Simulation summary

gas-phase dissociation SeCl(NMe2) → Se(NMe2) + Cl by r²SCAN-D4//ωB97X-D3(BJ) (remark: not checked against measurements) → bond dissociation energy at 0 K 2.57 eV
t-zirconium oxide, C at the O position, dopant-favourable growth limit, (Δμ_C, Δμ_O) = (0, -4.58) eV with respect to the elements by r²SCAN with HSE06 band edges (remark: not checked against measurements) → formation energy with Fermi level at valence band top (charge +5) -12.28 eV, formation energy with Fermi level at valence band top (charge +4) -9.50 eV, formation energy with Fermi level at valence band top (charge +3) -6.15 eV, formation energy with Fermi level at valence band top (charge +2) -2.63 eV, formation energy with Fermi level at valence band top (charge +1) 0.19 eV, formation energy with Fermi level at valence band top (charge 0) 3.60 eV
amorphous In-Ga-Zn oxide (In:Ga:Zn = 2:1:1), Zn atom (bonded to 4 O; 3.34 Å from the defect) at an O vacancy (charge +2; the missing O was bonded to 1 In, 2 Ga and 1 Zn; nearest metals Ga at 2.1 Å, Ga at 2.2 Å, In at 2.7 Å, Ga at 3.0 Å and Zn at 3.1 Å) by DFT-r2SCAN (remark: such values missed their lab check; a learned potential made the glass; includes a lasting rearrangement of the glass; the sign means little, as η is near 1) → quadrupole coupling C_Q of ⁶⁷Zn -16.1 MHz, field-gradient asymmetry η 0.94
F–Nb pair (neutral atoms, isolated), lowest-energy state found, separate α and β spatial orbitals by scalar-relativistic r²SCAN → net number of unpaired spins (0.2 Å apart) 0.00, net number of unpaired spins (0.25 Å apart) 0.00, net number of unpaired spins (0.3 Å apart) 0.00, net number of unpaired spins (0.35 Å apart) 0.00, net number of unpaired spins (0.4 Å apart) 0.00, net number of unpaired spins (0.45 Å apart) 0.00
P–Ir pair (neutral atoms, isolated), lowest-lying state found, taken as positive with the positive pole at Ir by scalar-relativistic r²SCAN → dipole moment (1.2 Å apart) -1.80 D, dipole moment (1.3 Å apart) -1.07 D, dipole moment (1.4 Å apart) -0.66 D, dipole moment (1.5 Å apart) -0.42 D, dipole moment (1.6 Å apart) -0.27 D, dipole moment (1.8 Å apart) -0.07 D
F segregated to the Ir(111)/Ru(0001) coherent interface, area per solute 0.77 nm², surface cell ratio 1:1, relative rotation 0°, residual Ru strain 0.5% / 0.5% by DFT-r2SCAN (remark: not checked against measurements; an idealized interface, with no sites tried inside the Ru; the conductor would break within itself first) → free-surface segregation energy from a substitutional site in bulk Ir (negative if bound) (solute on the Ir fracture surface) -4.34 eV
α-aluminium oxide, Fe interstitial, defect charge of +2 by DFT-PBEsol → on-site force constant of Fe (softest direction) 35.2 eV/Å², on-site force constant of Fe (intermediate direction) 35.2 eV/Å², on-site force constant of Fe (stiffest direction) 38.0 eV/Å²
amorphous-phase HfF4, reaction Hf(HCOO)* + 3 F* → Hf vacancy + HfF3(HCOO)(g) at a top Hf atom (originally bonded to 6 F), simulation cell with a 1.39 nm² cross-section parallel to the surface by rev-vdW-DF2//r²SCAN+rVV10 (remark: not checked against measurements; one site of one small amorphous model) → desorption energy of the etch product 2.72 eV
Ni–Zr pair (neutral atoms, isolated), zero of energy at infinitely separated atoms, lowest electronic state obtained by scalar-relativistic Hartree-Fock (remark: not checked against measurements) → interaction energy (0.6 Å apart) 1000.8 eV, interaction energy (0.7 Å apart) 540.7 eV, interaction energy (0.8 Å apart) 301.9 eV, interaction energy (0.9 Å apart) 176.7 eV, interaction energy (1 Å apart) 107.4 eV, interaction energy (1.1 Å apart) 66.88 eV
scandium-doped ZrO2 in the polar Pca2_1 phase, Sc on 6.25% of cation sites with compensating V_O on 1.56% of O sites, (111)-oriented film at 0% epitaxial strain, biaxial, one Zr30Sc2O63 special quasirandom structure, uniform switching through the t-phase by DFT-PBEsol (remark: the same calculation in r2SCAN+rVV10 missed its lab check; real films switch at far lower fields) → intrinsic coercive field from the path's steepest slope (forward) 8.6 MV/cm, intrinsic coercive field from the path's steepest slope (backward) 7.8 MV/cm
bare NiSi(010), in the setting Pnma, whose b is the shortest axis, surface Ni atom (bonded to 4 Si, and to Cl of the adsorbate; 0.2 Å above the adsorbate-free surface's top heavy atom) beside reacted AlMe2Cl (split into CH3AlCl (on Ni and Si) and CH3 (on Si)), coverage 0.89 per nm² by r²SCAN+rVV10 (remark: the thin slab distorts; the surface is metastable, as it has a lower form; other products may be lower) → shortest bond length Ni-Si 2.25 Å, longest bond length Ni-Si 2.37 Å, bond length Ni-Cl (to the adsorbate) 2.43 Å
yttrium-doped Hf0.5Zr0.5O2 in the polar Pca2_1 phase, Y on 6.25% of cation sites with compensating V_O on 1.56% of O sites, (001) film with ε_xx = ε_yy = 0% in the film plane, one quasirandom Hf15Zr15Y2O63 supercell, monodomain, index 1 for the long axis, index 3 for the polarization direction relative to fluorite by DFT-PBEsol (remark: not checked against measurements) → piezoelectric constant e33 -1.32 C/m², piezoelectric constant e31 -1.22 C/m², piezoelectric constant e32 -1.47 C/m², piezoelectric constant e15 -0.19 C/m², piezoelectric constant e24 0.69 C/m²
metallic rhodium (Rh) (Fm-3m, cubic), (100) biaxial tension, equal in-plane strains, zero out-of-plane normal stress by DFT-r2SCAN (remark: run without spin, though a magnetic state lies lower at the highest stress) → strain normal to the plane (at 0.8% biaxial strain) -0.7 %, strain normal to the plane (at 2% biaxial strain) -1.7 %, strain normal to the plane (at 4% biaxial strain) -3.5 %, strain normal to the plane (at 6% biaxial strain) -5.3 %
amorphous In-Ga-Zn oxide (In:Ga:Zn = 1:4:1), Ga atom (with a share of the trapped electrons; neighbours O at 1.87, 1.91 and 1.92 Å; nearest metal In at 2.67 Å; 1.65 Å from the defect) at an O vacancy (charge 0; the missing O was bonded to 1 In and 1 Ga; nearest metals Ga at 1.6 Å, In at 1.7 Å, Ga at 2.8 Å, Zn at 3.0 Å and Ga at 3.7 Å) by LAK ΔSCF on r²SCAN geometries (remark: not checked against measurements; a learned potential made the glass) → core-level Ga 2p binding-energy shift (relative to its element's mean in the defect-free film) -0.40 eV
Si(100)-(2×1):H,OH with one of each on every dimer and all OH along the same edge of the row, O atom (in C5H8O2; bonded to H and C; accepting an H bond from O, donating an H bond to O) of reacted acetylacetone (enol) (inserted into a surface Si-Si bond), areal coverage of 0.85 per square nanometer by r²SCAN ΔSCF on r²SCAN+rVV10 geometries (remark: not checked against measurements; other products may be lower) → core-level O 1s binding-energy shift (relative to O bonded to H and C in gaseous Hacac) -1.07 eV, initial-state part of the O 1s shift (relative to O bonded to H and C in gaseous Hacac) 0.26 eV, final-state (screening) part of the O 1s shift (relative to O bonded to H and C in gaseous Hacac) -1.33 eV
a-InGaZnO4 (cooling rate 3 K/ps), In atom (with a share of the trapped electrons; neighbours O at 2.07, 2.10 and 2.36 Å; nearest metal In at 2.93 Å; 1.79 Å from the defect) at an O vacancy holding one H (charge -1; as H on metal; the missing O was bonded to 2 In and 1 Zn; nearest metals In at 1.8 Å, In at 1.8 Å, Zn at 2.0 Å, Ga at 3.0 Å and Ga at 3.4 Å) by r²SCAN ΔSCF (remark: not checked against measurements; a learned potential made the glass; metals trap two of the electrons, and in HSE06 such forms are almost never as stable as charge +1; without the cell's charged background, about 0.2 eV higher per unit of positive charge) → core-level In 3d binding-energy shift (relative to its element's mean in the defect-free film) -0.50 eV
ring opening of adsorbed cyclo[C(CH2CH3)(O)CHCHCHCH] to CH3CH2C(O)CHCHCHCH* on Ru(0001) by r²SCAN+rVV10//rev-vdW-DF2 (remark: not checked against measurements) → reaction energy (each species adsorbed separately) -0.76 eV
cubic diamond (carbon), Y on a lattice site, defect charge of -1 by r²SCAN + T-matrix (remark: not checked against measurements) → resonant phonon-scattering frequency 3.8 THz
the first intermediate in the aqueous cleavage of the B-N bond of B(NH2)(OH)-NHB(NH2)2 (a cluster model of boron nitride) by OH⁻, 3 further explicit waters, etchant at 1 mol/L, associative path; at this point: adduct by ωB97M-V/SMD//B3LYP-D4 → B-N Wiberg bond order (bond to the leaving group) 0.81, intrinsic atomic orbital charge on the central B 0.79 e, intrinsic atomic orbital charge on the leaving N -0.88 e
Si–O bond cleavage in SiF3-OSiH3 (a cluster model of SiO2) by HF in aqueous solution, 3 additional explicit water molecules, 1 M etchant, associative mechanism by ωB97M-V/SMD//B3LYP-D4 (remark: this method missed its lab check) → electronic energy of the third intermediate relative to the separated reactants (adduct) -73.4 kJ/mol, electronic energy of the fourth transition state relative to the separated reactants (Si-O breaks and H transfer) -33.1 kJ/mol, electronic energy of the product complex relative to the separated reactants -70.7 kJ/mol
an extra Ir atom in amorphous Pd78Cu6Si16, relaxed from the largest voids, mean over sites by DFT-r2SCAN (remark: this method missed its lab check; a learned potential made the glass; single hops understate the barrier to diffusion) → barrier of the easiest single hop 0.96 eV
amorphous mixed oxide of indium, gallium and zinc in the atomic proportions 1:3:2, Zn atom (bonded to 4 O; 3.65 Å from the defect) at an O vacancy holding one H (charge -1; as H on metal; the missing O was bonded to 3 Ga; nearest metals Ga at 1.6 Å, Ga at 1.8 Å, Ga at 2.1 Å, Ga at 3.4 Å and Ga at 3.6 Å) by LAK on r²SCAN geometries (remark: such values missed their lab check; a learned potential made the glass; metals trap two of the electrons, and in HSE06 such forms are almost never as stable as charge +1) → quadrupole coupling C_Q of ⁶⁷Zn 19.6 MHz
Cu(111) (clean surface), Hf atom (bonded to 2 Cl and 10 C) of intact adsorbed HfCp2Cl2, areal coverage of 1.14 per square nanometer by r²SCAN ΔSCF on r²SCAN+rVV10 geometries (remark: not checked against measurements; less sure for a transition metal in a compound) → initial-state part of the Hf 4f7/2 shift (relative to Hf bonded to 2 Cl and 10 C in gaseous HfCp2Cl2, after adding the adsorbate-free surface's work function) 0.99 eV
gas-phase dissociation nHexNH2⁺ → NH2CH2CH2CH2CH2 + C2H5⁺, parent molecule: hexylamine by ωB97M-V//ωB97X-D3(BJ) (remark: not checked against measurements) → dissociation energy at 0 K 3.21 eV